We ran SevenNet-0 (machine-learned potential) on YPd2Zn (Pmma, No. 51) and found that its G_VRH is 22.80 GPa, its isotropic Young's modulus in the Voigt–Reuss–Hill (VRH) scheme is 63.04 GPa, its Poisson's ratio νH in the Hill approximation is 0.383, its longitudinal sound speed in the polycrystalline material is 3.875 km/s, its shear sound speed (polycrystalline) is 1.690 km/s and its θD from the mean sound velocity is 212.6 K.

We ran PET-OMat-S (machine-learned potential) on MgMo5Se8 (F-43m, No. 216) and found that its G_VRH is 28.13 GPa, its isotropic Young's modulus in the Voigt–Reuss–Hill (VRH) scheme is 77.20 GPa, its elastic stiffness coefficient c11 is 125.8 GPa, its elastic stiffness coefficient c12 is 88.21 GPa, its elastic stiffness coefficient c44 is 36.85 GPa and its Poisson's ratio νH in the Hill approximation is 0.372.

We ran SevenNet-l3i5 (machine-learned potential) on MoNi7 (P-6m2) and found that its G_VRH is 65.29 GPa, its isotropic Young's modulus in the Voigt–Reuss–Hill (VRH) scheme is 178.5 GPa, its elastic stiffness coefficient c11 is 310.2 GPa, its elastic stiffness coefficient c12 is 185.4 GPa, its elastic stiffness coefficient c13 is 164.0 GPa and its elastic stiffness coefficient c33 is 364.6 GPa.

We ran MACE-MPA-0 (machine-learned potential) on Sr2SnTe3 (P-3m1) (on the lattice of Ca2SnTe3) and found that its G_VRH is 24.09 GPa, its isotropic Young's modulus in the Voigt–Reuss–Hill (VRH) scheme is 62.07 GPa, its elastic stiffness coefficient c11 is 79.29 GPa, its elastic stiffness coefficient c12 is 25.44 GPa, its elastic stiffness coefficient c13 is 40.31 GPa and its elastic stiffness coefficient c33 is 69.95 GPa.